With r2SCAN+rVV10, we obtain for the reaction Ge-H* + SiH2Cl2 → Ge-SiH2Cl* + HCl on Ge(100)-(2×1), with one H on each dimer atom (1.28 nm² cell) a length of the new Si-Ge bond in the product of 2.37 Å.